Calculated properties

Mg1 O3 Zn2 in P3̄m1, +0.8% isotropic strain within the (0001) plane by WC → energy relative to the unstrained cell 1.068 meV/atom, mean in-plane stress, positive in tension 2.407 GPa
Cs2CuBrCl6 in I4/mmm, +4.5% shear strain between [001] and [100] by DFT-PBEsol → energy relative to the unstrained cell 0.876 meV/atom, shear stress 0.211 GPa